Relaxed structures from a DFT study of the reaction SiH3N(CH3)2* → N(CH3)2* + SiH3* on Si-terminated tetragonal WSi2(112) precovered with 4.0 N(CH3)2 per nm²

They can include metastable forms and reference structures, such as a clean host or a free molecule. Learned potentials proposed many of the starting structures, and made any amorphous part.

A slab (C10H30N5Si60W24), relaxed in rev-vdW-DF2 with the first 48 atoms held:
129
Lattice="12.8777 0 0 -3.2607 9.6582 0 0 0 27.5" pbc="T T F"
Si 3.079 3.092 6
Si 9.518 3.092 6
Si -0.154 6.311 6
Si 6.285 6.311 6
Si 3.051 9.531 6
Si 9.49 9.531 6
Si 5.51 2.3 6.67
Si 11.949 2.3 6.67
Si 2.276 5.519 6.67
Si 8.715 5.519 6.67
Si -0.957 8.739 6.67
Si 5.482 8.739 6.67
W 1.479 1.485 7.322
W 7.918 1.485 7.322
W 4.685 4.705 7.322
W 11.124 4.705 7.322
W 1.451 7.924 7.322
W 7.89 7.924 7.322
Si 3.887 0.671 7.973
Si 10.326 0.671 7.973
Si 0.654 3.89 7.973
Si 7.093 3.89 7.973
Si 3.86 7.109 7.973
Si 10.299 7.109 7.973
Si 3.085 3.098 8.643
Si 9.524 3.098 8.643
Si -0.148 6.317 8.643
Si 6.29 6.317 8.643
Si 3.057 9.537 8.643
Si 9.496 9.537 8.643
W 5.493 2.283 9.294
W 11.932 2.283 9.294
W 2.26 5.503 9.294
W 8.699 5.503 9.294
W -0.973 8.722 9.294
W 5.465 8.722 9.294
Si 1.462 1.468 9.946
Si 7.901 1.468 9.946
Si 4.668 4.688 9.946
Si 11.107 4.688 9.946
Si 1.435 7.907 9.946
Si 7.874 7.907 9.946
Si 3.893 0.676 10.616
Si 10.332 0.676 10.616
Si 0.66 3.896 10.616
Si 7.099 3.896 10.616
Si 3.866 7.115 10.616
Si 10.304 7.115 10.616
W 3.083 3.103 11.258
W 9.521 3.096 11.251
W -0.15 6.316 11.262
W 6.28 6.318 11.253
W 3.06 9.527 11.267
W 9.493 9.54 11.268
Si 5.519 2.292 11.888
Si 11.946 2.298 11.881
Si 2.275 5.525 11.868
Si 8.719 5.524 11.878
Si -0.954 8.732 11.89
Si 5.487 8.737 11.884
Si 4.668 4.697 12.737
Si 1.448 1.473 12.768
Si 7.883 1.466 12.796
Si 11.088 4.681 12.789
Si 1.414 7.92 12.779
Si 7.845 7.894 12.804
W 3.903 0.693 13.135
W 7.119 3.92 13.143
W 10.304 7.126 13.146
W 10.348 0.698 13.162
W 0.68 3.914 13.165
W 3.887 7.135 13.174
Si 3.041 3.065 13.844
Si 9.445 3.074 13.85
Si -0.245 6.325 13.878
Si 6.24 6.283 13.863
Si 2.99 9.536 13.883
Si 9.421 9.502 13.872
Si 2.205 5.657 14.322
Si 11.864 2.509 14.513
Si 5.4 2.571 14.505
Si 8.698 5.655 14.512
Si 5.463 8.893 14.517
Si -1.102 9.036 14.512
N 8.706 5.59 16.247
H 0.978 8.249 16.168
N 5.515 8.675 16.25
H 7.378 1.817 16.328
N 5.382 2.498 16.257
N 11.837 2.622 16.252
H 0.86 3.519 16.337
N -0.983 9.011 16.257
H 7.544 9.235 16.337
H 6.95 4.433 16.42
H 10.436 6.777 16.379
H 9.924 1.769 16.499
H 3.548 7.946 16.464
H 0.394 0.219 16.632
H 3.435 3.237 16.585
C 6.445 1.748 16.908
C 0.167 8.399 16.898
C 6.814 8.646 16.909
H 6.191 0.672 17.006
C 4.149 2.524 17.026
C -0.002 3.323 16.989
C 7.734 4.875 17.05
C 9.755 6.21 17.031
H 4.809 6.815 17.018
H 7.199 7.612 16.982
C 4.524 7.888 16.965
H 3.656 1.533 17.075
C 10.697 2.286 17.085
C -1.989 9.5 17.179
H -0.087 7.412 17.339
H -0.367 4.295 17.379
H 10.251 3.197 17.525
H 8.215 4.062 17.627
H 10.346 5.453 17.585
H 0.558 9.039 17.712
H 1.669 0.677 17.789
H 7.252 5.555 17.78
H 9.323 6.901 17.782
H 11 1.627 17.921
H 6.635 2.147 17.921
H 0.336 2.72 17.853
H -2.325 8.712 17.878
H 6.74 9.062 17.931
H 4.415 8.265 17.998
H 4.362 2.859 18.057
